- Tl3In3SiS8 (Cc, #9): r2SCAN+rVV10 formation energy -0.7 eV/atom
- Cd2Zn2PSe2I (Pc), Li on Zn's site: the study of a defect (r2SCAN+rVV10, against HSE06's band edges, with one trapped carrier's self-interaction removed) dopant's formation energy in mid-gap 1.16 eV